Calculated properties

[r²SCAN] Cu (space group Fm-3m), Al-Ru pair (Al on Cu's site and Ru on Cu's site), 108-site supercell (remark: this method missed its lab check on indium's pairs in Cu and Ag): binding energy (of the most stable configuration found, positive if they attract) = 0.263 eV